Computed values

| Compound | Case | Functional | Remark | Result |
|---|---|---|---|---|
| OH/Mo(110), clean surface | coverage 0.89 per nm², intact | r2SCAN+rVV10 | - | Bader charge on the adsorbate (net, positive for electron loss) -0.66 e; ΔΦ -0.40 eV; modulus of the adsorbate's Hirshfeld-projected spin magnetic moment 0.00 Bohr magnetons |
| adsorbed SiH2I on Si-terminated Mo5Si3(110) | - | rev-vdW-DF2 | - | Bader charge on the adsorbate (net) -0.29 e; work function change upon adsorption at one adsorbate per 1.01 nm² 0.19 eV; highest harmonic wavenumber of the adsorbate 2104 cm^-1 |
| EtOH adsorbed on hydroxylated α-Al2O3(0001), with 15.3 bridging OH per nm² | coverage 0.73 per nm², intact | r2SCAN+rVV10 | - | Bader charge on the adsorbate (net, positive for electron loss) -0.02 e; adsorption-induced vacuum level shift 0.02 eV |
| HCl_ad on the Si termination of tetragonal MoSi2(112) already bearing Cl adatoms at an areal density of 4.8 nm⁻² | 1.24 nm² cell | rev-vdW-DF2 | - | Bader charge on the adsorbate (net) -0.01 e; Δφ on adsorption -0.01 eV; highest harmonic wavenumber of the adsorbate 2604 cm^-1 |
| SiH3(NMe2) adsorbed on bare monoclinic HfO2(001) | coverage 0.95 per nm², intact | r2SCAN+rVV10 | the surface is metastable, as it has a lower form; at best metastable, as a reacted form is lower in r2SCAN+rVV10; a bond of the surface opens | Bader charge on the adsorbate (net, positive for electron loss) 0.24 e; adsorption-induced vacuum level shift -0.62 eV |
| BF3/a-Si3N4 (4.3 NH2 nm⁻², 4.3 NH nm⁻²) | coverage 0.86 per nm², intact | r2SCAN+rVV10 | one small patch, and a learned potential made the glass; the surface is metastable, as it has a lower form | Bader charge on the adsorbate (net, positive for electron loss) -0.13 e; adsorption-induced vacuum level shift 0.91 eV |
| HfI4/hydroxylated m-ZrO2(-111), bridging OH density 4.5 nm⁻² | coverage 0.75 per nm², intact | r2SCAN+rVV10 | a bond of the surface opens | Bader charge on the adsorbate (net, positive for electron loss) -0.06 e; adsorption-induced vacuum level shift 1.41 eV |
| ClF3 adsorption on chlorinated rutile-phase TiO2(110) (2.6 Cl_t and 2.6 Cl_br per nm²) | coverage 0.87 per nm², intact | r2SCAN+rVV10 | at best metastable, as a reacted form is lower in r2SCAN+rVV10 | Bader charge on the adsorbate (net, positive for electron loss) -0.14 e; adsorption-induced vacuum level shift -0.26 eV |
| WF6 on F-functionalized α-cristobalite SiO2(101) (4.9 F per nm²) | coverage 0.61 per nm², intact | r2SCAN+rVV10 | - | Bader charge on the adsorbate (net, positive for electron loss) -0.01 e; adsorption-induced vacuum level shift -0.10 eV |
| Me2S adsorbed on bare Cu(111) | coverage 1.14 per nm², intact | r2SCAN+rVV10 | - | Bader charge on the adsorbate (net, positive for electron loss) 0.09 e; ΔΦ -1.18 eV |
| Sn(NMe2)4 adsorbed on bare CoSi2(111), ending in a Si-Co-Si trilayer | coverage 0.91 per nm², intact | r2SCAN+rVV10 | partly dissociated, with a bond stretched by over 18%; at best metastable, as a reacted form is lower in r2SCAN+rVV10 | Bader charge on the adsorbate (net, positive for electron loss) -1.20 e; ΔΦ -1.93 eV |
| Rh(CH3C(O)CHC(CH2)O)(acac)2 adsorbed on Rh(211) | acac: acetylacetonate | rev-vdW-DF2 | - | Bader charge on the adsorbate (net) -0.97 e; work function change upon adsorption at one adsorbate per 1.78 nm² -0.82 eV; highest harmonic wavenumber of the adsorbate 3091 cm^-1 |
| CH3C(CH3)CH3 adsorbed on Al-terminated RuAl(100) | - | rev-vdW-DF2 | - | Bader charge on the adsorbate (net) -0.83 e; work function change upon adsorption at one adsorbate per 1.07 nm² 0.27 eV; highest harmonic wavenumber of the adsorbate 2952 cm^-1 |
| atomic H adsorbed on Ge(100)-(2×1), with one SH and one H on each dimer, and every SH on the same side of the row | coverage 0.78 per nm² | r2SCAN+rVV10 | a bond of the surface opens | Bader charge on the adsorbate (net, positive for electron loss) -0.32 e; adsorption-induced vacuum level shift -0.07 eV; modulus of the adsorbate's Hirshfeld-projected spin magnetic moment 0.01 Bohr magnetons |
| SiH3SiHSiH3 adsorbed on Ru/Si-terminated CsCl-type RuSi(110) precovered with 1.2 dmbd per nm² | 1.7 nm² cell, dmbd: 2,3-dimethylbutadiene | rev-vdW-DF2 | a bond is so stretched that an adsorbate may be little more than its pieces; an adsorbed state may be short-lived | Bader charge on the adsorbate (net) 0.25 e; Δφ on adsorption -0.13 eV; highest harmonic wavenumber of the adsorbate 2091 cm^-1 |
| SiHCl2 adsorbed on Si-terminated HfSi(210) (axes b < c < a) | - | rev-vdW-DF2 | - | Bader charge on the adsorbate (net) -0.78 e; work function change upon adsorption at one adsorbate per 1.07 nm² 0.25 eV; highest harmonic wavenumber of the adsorbate 2064 cm^-1 |
| adsorbed Al(CH3)Cl on Al-terminated Al3Ti(110) | - | rev-vdW-DF2 | - | Bader charge on the adsorbate (net) -0.55 e; work function change upon adsorption at one adsorbate per 1.4 nm² 0.12 eV; highest harmonic wavenumber of the adsorbate 3005 cm^-1 |
| Ru(cyclo[CH2CHCHCHCHCH])(CO)3 adsorbed on Ru(10-11) | - | rev-vdW-DF2 | some starts fell apart, so it may be short-lived | Bader charge on the adsorbate (net) -1.27 e; work function change upon adsorption at one adsorbate per 1.59 nm² -0.34 eV; highest harmonic wavenumber of the adsorbate 3076 cm^-1 |
| OOH/Pt(111) adsorption system | - | rev-vdW-DF2 | some starts fell apart, so it may be short-lived | Bader charge on the adsorbate (net) -0.33 e; work function change upon adsorption at one adsorbate per 1.29 nm² -0.12 eV; highest harmonic wavenumber of the adsorbate 3441 cm^-1 |
| ZrCl4 adsorbed on a freestanding MoS2 monolayer with one S vacancy per 16 top-layer S sites | coverage 0.72 per nm², intact | r2SCAN+rVV10 | - | Bader charge on the adsorbate (net, positive for electron loss) -0.02 e; adsorption-induced vacuum level shift 0.12 eV |
| atomic Cu adsorbed on Al-terminated θ-CuAl2(001) precovered with 4.1 CH3 per nm² | 1.46 nm² cell | rev-vdW-DF2 | the surface itself rearranges; an adsorbed atom has sunk below the surface | Bader charge on the adsorbate (net) -1.39 e; Δφ on adsorption -0.01 eV; highest harmonic wavenumber of the adsorbate 189 cm^-1 |
| Co(CO)3(NO) on a Si(100)-(2×1) slab whose dimer atoms each carry one Cl | coverage 0.85 per nm², intact | r2SCAN+rVV10 | - | Bader charge on the adsorbate (net, positive for electron loss) 0.00 e; adsorption-induced vacuum level shift 0.04 eV |
| PH3 on bare h-La2O3(0001) | coverage 0.83 per nm², intact | r2SCAN+rVV10 | - | Bader charge on the adsorbate (net, positive for electron loss) 0.01 e; adsorption-induced vacuum level shift -0.22 eV |
| PH3 on bare C54-phase TiSi2(001) | coverage 0.64 per nm², intact | r2SCAN+rVV10 | the thin slab distorts; the surface is metastable, as it has a lower form; at best metastable, as a reacted form is lower in r2SCAN+rVV10 | Bader charge on the adsorbate (net, positive for electron loss) -0.05 e; ΔΦ -0.29 eV |
| HNEt2 adsorbed on TiN(111), with a full layer of NH in the places of the next N | coverage 1.08 per nm², intact | r2SCAN+rVV10 | an idealized termination | Bader charge on the adsorbate (net, positive for electron loss) -0.01 e; ΔΦ 0.28 eV |
| adsorbed SiHOCH(CH2N(CH3)2)(CH3) on the (111) surface of nickel | - | rev-vdW-DF2 | - | Bader charge on the adsorbate (net) 0.50 e; work function change upon adsorption at one adsorbate per 0.85 nm² -1.44 eV; highest harmonic wavenumber of the adsorbate 3031 cm^-1 |
| Co(CH2CHCH) on Co/Si-terminated CoSi(100) | - | rev-vdW-DF2 | - | Bader charge on the adsorbate (net) -0.47 e; work function change upon adsorption at one adsorbate per 1.17 nm² -0.24 eV; highest harmonic wavenumber of the adsorbate 3102 cm^-1 |
| CH3C(O)O/Ir(111) adsorption system | - | rev-vdW-DF2 | - | Bader charge on the adsorbate (net) -0.46 e; work function change upon adsorption at one adsorbate per 1.03 nm² -0.80 eV; highest harmonic wavenumber of the adsorbate 3075 cm^-1 |
| AlCl3 on clean β-Ga2O3(010) | coverage 0.73 per nm², intact | r2SCAN+rVV10 | the surface is metastable, as it has a lower form; at best metastable, as a reacted form is lower in r2SCAN+rVV10 | Bader charge on the adsorbate (net, positive for electron loss) 0.27 e; adsorption-induced vacuum level shift 0.54 eV |
| ZnEt2 adsorbed on bare GaN(10-10) | coverage 0.55 per nm², intact | r2SCAN+rVV10 | at best metastable, as a reacted form is lower in r2SCAN+rVV10 | Bader charge on the adsorbate (net, positive for electron loss) 0.05 e; adsorption-induced vacuum level shift -0.17 eV |
| Rh(C2H4) on Si-terminated MnP-type RhSi(011), axes b < a < c | - | rev-vdW-DF2 | - | Bader charge on the adsorbate (net) -0.42 e; work function change upon adsorption at one adsorbate per 1.58 nm² -0.25 eV; highest harmonic wavenumber of the adsorbate 3104 cm^-1 |
| SiMe2Cl2 adsorbed on Si0.5Ge0.5(100)-(2×1), with one H on each dimer atom | coverage 0.82 per nm², intact | r2SCAN+rVV10 | one random arrangement of the alloy | Bader charge on the adsorbate (net, positive for electron loss) -0.01 e; adsorption-induced vacuum level shift -0.65 eV |